Calculated properties

RPBE on r2SCAN geometries predicts that a recoiling Ga atom in GaN (P63mc) (wurtzite structure, bonded to 4 N, 192-atom cell at 0 K, kicked along [0.78 0.11 -0.89 -1], 52° from pointing at a bonded neighbour, on a line that passes 1.1 Å from the Ga atom 4.4 Å ahead, one trajectory after a recoil of 29.7 eV) (remark: not checked against measurements) has an E_stored (relaxed defect configuration) of 11.02 eV.

r2SCAN molecular dynamics gives the N recoil in boron nitride (hexagonal BN structure, bonded to 3 B, 192-atom cell at 0 K, at r2SCAN+rVV10's lattice, kicked about 3° off [-1010], 3° from pointing at a bonded neighbour, on a line that passes 0.1 Å from the B atom 1.4 Å ahead) (remark: not checked against measurements) a stored defect energy after relaxation (88.7 eV PKA) of 10.98 eV.

HSE06 on r2SCAN geometries gives the In recoil in ordered In0.5Ga0.5As (CuAu-ordered ZB, knock-on atom with 4 As neighbours, 144-atom box at 0 K, recoil direction [-0.48 -0.73 1], 14° off the nearest bond, undeflected path passing 0.6 Å from the As atom 2.5 Å ahead, single 10.9 eV recoil run) (remark: not checked against measurements) an E_stored (relaxed defect configuration) of 5.20 eV.

r2SCAN molecular dynamics predicts that a recoiling Sb atom in Sb2Te3 (tetradymite structure, bonded to 6 Te, 140-atom cell at 0 K, at r2SCAN+rVV10's lattice, kicked about 3° off the line of one of its bonds, towards that neighbour, 3° from pointing at a bonded neighbour, 54° from the c axis, on a line that passes 0.1 Å from the Te atom 3.0 Å ahead) (remark: not checked against measurements) has a stored defect energy after relaxation (14.3 eV PKA) of 3.24 eV.

r²SCAN predicts that the Al recoil in aluminum arsenide (F-43m, No. 216) (struck atom bonded to 4 As, 29.7 eV transferred, single event, 144 atoms per cell, 0 K, initial momentum along [-1 0.15 0.55], 46° off the direction to a bonded atom, As lying 4.6 Å downrange at a lateral offset of 1.1 Å) (remark: not checked against measurements) has an E_stored (relaxed defect configuration) of 11.86 eV.

r2SCAN molecular dynamics gives a recoiling Ga atom in GaSb (F-43m) (bonded to 4 Sb, 144-atom cell at 0 K, kicked about 3° off [111], 3° from pointing at a bonded neighbour, on a line that passes 0.1 Å from the Sb atom 2.6 Å ahead) (remark: not checked against measurements) a stored defect energy after relaxation (14.3 eV PKA) of 4.07 eV.